First-principles data

HSE06 run on ordered CuIn0.5Ga2.5P2S2 [I-42m, tetragonal] (remark: doubtful: it includes the strain energy of another functional's geometry) finished: mixing enthalpy with respect to P-4m2 CuIn3P2S2 and P-4m2 CuGa3P2S2 = 15.10 meV atom⁻¹